Simulation summary

| crystal | space group | system | theory | remark | energy released on relaxing charge state -2 from the equilibrium geometry of charge state -3 to its own [eV] |
|---|---|---|---|---|---|
| HfO2 | Pca21 | vacancy of Hf, net spin 0 μB at charge -2 and 1 μB at charge -3, in a metastable form at charge -3 | DD-r²SCAN | a lower electronic state was found; one charge is never the lowest (negative U); such values missed their lab check | 2.89 |